{"formula": "the reaction Co(acac)2* → Co(acac)* + acac* on Si-terminated CoSi2(111)", "case": "acac: acetylacetonate", "xc": "rev-vdW-DF2", "remark": "this method puts whole depositions too far uphill", "reaction energy with each species adsorbed separately [eV]": -0.90}
{"formula": "gaseous B(NHMe)3", "case": "name: tris(methylamino)borane", "xc": "PBE0-D3(BJ)//ωB97X-D3(BJ)", "remark": "not checked against measurements", "IE_ad [eV]": 7.77}
{"formula": "bare Mo(110) surface", "case": "band of the in-plane vibration of H bonded to three Mo (mixed with the up-and-down vibration of H bonded to three Mo; 4 modes per cell) at the reacting site after the step H2 → H* + H* (H2 dissociates at a bond to H), cell covering 1.1 square nanometres", "xc": "r²SCAN+rVV10", "remark": "such values missed their lab check in r2SCAN+rVV10; the product may have lower forms", "intensity-weighted band center in the harmonic approximation [cm^-1]": 801, "harmonic wavenumber after deuteration (H → D) [cm^-1]": 567}
{"formula": "Si₂H₆/O-terminated TiN(111), the O filling every site of the would-be next N layer", "case": "intact molecule, surface coverage 1.08 nm^-2", "xc": "r²SCAN+rVV10", "remark": "an idealized termination; at best metastable, as a reacted form is lower in r2SCAN+rVV10", "E_def(surface) [eV]": 0.00, "deformation energy of the adsorbate [eV]": 0.05, "interaction energy between the deformed adsorbate and the deformed surface [eV]": -0.36, "nonlocal dispersion component of E_ads [eV]": -0.26}
{"formula": "single F atom on a pristine freestanding h-BN monolayer", "xc": "rev-vdW-DF2 on r²SCAN+rVV10 geometries", "remark": "r2SCAN+rVV10 missed the one such barrier measured; bonds of the sheet break open; the atom probably desorbs more easily than it passes; partly strain, at r2SCAN+rVV10's lattice constant", "permeation barrier across the sheet relative to the landing site [eV]": 5.49}
{"formula": "F at the Σ5 (310)[001] symmetric tilt grain boundary in fcc Cu", "case": "one solute atom per 0.81 nm²", "xc": "PBEsol", "remark": "the same calculation in r2SCAN missed its lab check", "minimum segregation energy over all sites, relative to a substitutional site in bulk Cu (negative if bound) [eV]": -1.02}
{"formula": "zinc-blende GaAs", "case": "magnesium hopping between interstitial positions, path: the lowest for long-range travel, charge +2", "xc": "HSE06", "remark": "a rival form or path lies close; the same calculation in r2SCAN missed its lab check", "lowest eigenvalue of the saddle-point elastic dipole tensor relative to the orientation-averaged ground state (positive for lattice expansion) [eV]": -1.7, "intermediate principal component of the activation elastic dipole, saddle point minus orientation-averaged ground state (positive if it expands the crystal) [eV]": 3.1, "highest principal value of the activation elastic dipole tensor (saddle point minus orientation-averaged ground state, positive for expansion) [eV]": 3.1}
{"formula": "elementary step CH₂C(C)CC(CH)CH* + * → CH₂C(C)CCCH* + CH* on Ru(101̄5)", "xc": "r²SCAN+rVV10//rev-vdW-DF2", "remark": "the same calculation in rev-vdW-DF2 missed its lab check", "barrier height from the adsorbed reactant to the transition state [eV]": 0.68}